Simulation summary

Q: What does HSE06 at r2SCAN's lattice give for a defect pair of interstitial O and interstitial H in 4H-CSi (P6_3mc) (4H polytype, charge +1, Cs symmetry, local vibrational mode: the 3rd highest of 7, mainly a stretch of C-O)?
A: The vibrational frequency in the harmonic approximation is 1203 1/cm.

Q: What does HSE06 at r2SCAN's lattice give for a defect pair of C at the Si position and Al at the Si position in beta-N4Si3 (charge -1, Cs symmetry, local vibrational mode: the 2nd highest of 2, in a phonon gap) (remark: its lab check passed, but had no case like this)?
A: The vibrational frequency in the harmonic approximation is 790 1/cm.

Task: estimate the rev-vdW-DF2 result for the band of the O-H stretch of hydrogen-bonded OH bonded to two Hf and Mo (one mode per cell) at the reacting site after the step Mo(CO)6 → Mo(CO)5* + CO on hydroxylated monoclinic HfO2(-111) with terminal and bridging OH densities of 2.3 and 2.3 nm⁻² respectively (slab model with a cell area of 1.3 nm²) (remark: such values missed their lab check in r2SCAN+rVV10; the product may have lower forms).
Answer: vibrational frequency in the harmonic approximation 2534 1/cm

Q: What does PBEsol at r2SCAN's lattice give for a defect pair of interstitial H and S at the O position in OZn (charge +1, Cs symmetry, local vibrational mode: the highest of 4 found about its light atoms, mainly a stretch of O-H) (remark: further local modes may be missing)?
A: The vibrational frequency in the harmonic approximation is 3292 1/cm.

Task: estimate the r2SCAN+rVV10 result for the band of the O-H stretch of weakly hydrogen-bonded OH bonded to three La (one mode per cell) on hydroxylated hexagonal La2O3(0001), with 10.0 OH per nm² (1.2 nm² cell) (remark: such values missed their lab check in r2SCAN+rVV10; one of several forms of this termination).
Answer: vibrational frequency in the harmonic approximation 3719 1/cm and harmonic frequency with H replaced by D 2707 1/cm

Task: estimate the PBEsol result for a defect pair of interstitial H and a Se vacancy defect in 2H-Se2W (P6_3/mmc) (2H polytype, at the measured lattice, charge +1, C3v symmetry, local vibrational mode: the 2nd highest of 2, 2-fold degenerate).
Answer: vibrational frequency in the harmonic approximation 817 1/cm

Q: What does r2SCAN+rVV10 give for the band of the torsion of OH bonded to Hf (one mode per cell) at the reacting site before the step Hf-O-H* + HfCl4 → Hf-O-HfCl3* + HCl (earlier: HfCl4 binds at O-H and loses Cl as HCl, then H2O replaces the grafted group's Cl with OH, releasing HCl (three times)) on Q³ α-cristobalite SiO2(101) surface (4.9 SiOH nm⁻²) (slab model with a cell area of 1.6 nm²) (remark: such values missed their lab check in r2SCAN+rVV10; less sure, as it couples to atoms that were held)?
A: The vibrational frequency in the harmonic approximation is 429 1/cm and the harmonic frequency with H replaced by D is 327 1/cm.

Task: estimate the r2SCAN+rVV10 result for a gain peak (mostly the Si-H stretch of SiH bonded to three Si) in the infrared difference spectrum (after less before, reacting groups only, field normal to the surface, 20 cm-1 line width) of the step Si-H* + SiCl4 → Si-SiCl3* + HCl on 2×1-reconstructed (100) face of silicon with one hydrogen atom chemisorbed on every dimer atom (slab model with a cell area of 1.2 nm²) (remark: the product may have lower forms).
Answer: vibrational frequency in the harmonic approximation 2186 1/cm

Task: estimate the rev-vdW-DF2 result for the band of the bend of OH bonded to two Ga (the 2nd highest in wavenumber of 6 such; 4 modes per cell) on hydroxylated β-Ga2O3(010), with 5.8 terminal OH and 5.8 bridging OH per nm² (1.4 nm² cell) (remark: such values missed their lab check in r2SCAN+rVV10).
Answer: harmonic band position averaged over modes with intensities as weights 1175 1/cm

Q: What does PBEsol give for the band of the Zr-O stretch of OH bonded to Zr (3 modes per cell) on OH-covered monoclinic ZrO2(-111) (2.3 terminal OH nm⁻², 2.3 bridging OH nm⁻², 2.3 H2O nm⁻²) (slab model with a cell area of 1.3 nm²) (remark: such values missed their lab check in r2SCAN+rVV10; less sure, as it couples to atoms that were held)?
A: The harmonic band position averaged over modes with intensities as weights is 461 1/cm.

Task: estimate the rev-vdW-DF2 result for the band of the bend of OH bonded to two Al and Mo (mixed with the bend of OH bonded to two Al; the highest in wavenumber of 4 such; one mode per cell) at the reacting site after the step O-H* + MoOCl4 → O-MoOCl3* + HCl on hydroxylated α-Al2O3(0001), with 15.3 bridging OH per nm² (1.4 nm² cell) (remark: such values missed their lab check in r2SCAN+rVV10; the product may have lower forms).
Answer: vibrational frequency in the harmonic approximation 1135 1/cm

Q: What does PBEsol at r2SCAN's lattice give for a defect pair of interstitial H and O at the N position in GaN (charge 0, Cs symmetry, local vibrational mode: the 2nd highest of 4)?
A: The vibrational frequency in the harmonic approximation is 1223 1/cm.